| Formula | Space group | Functional | Remark | Result |
|---|---|---|---|---|
| SiGe | R3m | WC | - | hole mass (harmonic mean over directions) 0.152 m_e |
| Ag2ZnPbS4 | I-42m | PW91 | doubtful | density of states within about 0.2 eV of the Fermi level 0.158 states/eV per atom |
| Co2NiPt | I4/mmm | rSCAN | - | net moment 1.26 μB per atom |
| CoNi3Si4 | Pm | MACE-MPA-0 (machine-learned potential) | - | energy of formation -0.53 eV per atom |